Calculated properties

CsSnAs (P63mc) by r2SCAN -> theoretical density 4.99 g/cc, cohesive energy 2.73 eV/atom